Computed values

- ordered Cd0.5Zn0.5S in P-4m2, neutral S self-interstitial, relative to the pure elements, supercell of 32 atoms: PBE+D3(BJ) (remark: doubtful: it includes the strain energy of another functional's geometry) defect formation energy 1.38 eV
- MoCoSi in F-43m, (110) facet, film thickness 9.7 Å: RPBE net spin moment 0.00 Bohr magnetons per atom